First-principles data

When monoclinic Sn3RhCa3 (C2/m) is calculated with r2SCAN, the total magnetic moment per atom is 0.00 μB/atom.